According to r2SCAN, double perovskite NaBa2ReO6 has a crystal density of 6.74 g/cm^3, an energy above the convex hull of competing phases of -99 meV atom⁻¹ and an atomization energy per atom of 5.52 eV/atom. At the r2SCAN level, Ag2ZnSiO4 (P42/nnm) shows a crystal density of 5.56 g/cm^3 and an atomization energy per atom of 4.48 eV/atom. At the r²SCAN+rVV10 level, CaTeBrF (#129) shows a crystal density of 4.60 g/cm^3, an energy above the convex hull of competing phases of 50 meV atom⁻¹, an atomization energy per atom of 4.22 eV/atom and an electronic density of states at the Fermi level N(EF) of 0.10 per eV per atom. At the r²SCAN+D4 level, Bi(TeO3)F (#4) (remark: without LO-TO splitting) shows a highest-frequency Γ mode without LO–TO splitting of 751 cm-1.